Simulation summary

When the reaction Cu(CH3C(O)CHC(CH2)O)(P(CH3)3)* → Cu(P(CH3)3)* + CH3C(O)CHC(CH2)O* on Cu(111) is calculated with RPBE//rev-vdW-DF2 (remark: this method puts whole depositions too far uphill), the reaction energy (each species adsorbed separately) is 0.32 eV.
When RuO4 adsorbed on amorphous MoO3 with 4.1 OH per nm² (a model of molybdenum's native oxide) (1.46 nm² cell) is calculated with r2SCAN+rVV10 (remark: not checked against measurements; one patch of a glass that a learned potential made), the molecular adsorption energy (negative if bound) is -0.59 eV.
When the gas-phase ion-pair formation e⁻ + SnH2F → SnH2⁺ (as loosely held pieces) + F⁻ + e⁻ is calculated with ωB97M-V//ωB97X-D3(BJ) (remark: not checked against measurements), the thermochemical threshold energy at 0 K is 8.25 eV.
When interstitial P in wurtzite InN (P63mc) is calculated with r2SCAN meta-GGA (remark: the guest may have taken a host atom's site), the distance from the P atom to its nearest neighbour, N (charge +5) is 1.68 Å.
When dicarbonyl(cyclopentadienyl)(ethyl)ruthenium adsorbed on AlN(0001) with every outermost Al atom capped, 75% by NH2 and 25% by NH3 (1.00 nm² cell, gas at 10 Pa) is calculated with transition-state theory on HSE06-D3(BJ)//r2SCAN+rVV10 (remark: not checked against measurements; the polar slab has an unscreened field), the log10 of the equilibrium fractional coverage by the intact molecule, ignoring reactions (250 °C) is -8.3.
We ran HSE06 hybrid DFT on polar orthorhombic (Pca21) ZrO2 with Ca on 6.25% of the cation sites and W on 6.25% of the cation sites (stress-free, one quasi-random Zr28Ca2W2O64 cell, single domain, axis 1 the long one and 3 along the polarization as counted from fluorite) (remark: not checked against measurements) and found that its elastic constant C44 is 82 GPa, its elastic constant C55 is 68 GPa and its elastic constant C66 is 107 GPa.
When the gas-phase dissociative ionization e⁻ + GeF4(PH3) → GeF4⁺ + PH3 + 2 e⁻ is calculated with r2SCAN-D4//ωB97X-D3(BJ) (remark: not checked against measurements), the thermochemical threshold energy at 0 K is 14.46 eV.
When a vacancy of N next to interstitial H in h-BN (P63/mmc) (at the measured lattice, charge +1, spin 1/2, about Cs symmetry, nucleus: B with 3 N at 1.43 to 1.47 Å, 2.43 Å from the atom with the most spin, mean of 2 alike) is calculated with PBEsol on HSE06 geometries (remark: this charge is never the stable one), the isotropic ¹¹B hyperfine coupling a is 10.9 MHz, the axial ¹¹B hyperfine coupling b (A∥ = a + 2b) is 1.52 MHz, the quadrupole coupling eQVzz/h of ¹¹B is 3.36 MHz and the net spin on the atom (in its Voronoi cell) is 0.011 electrons.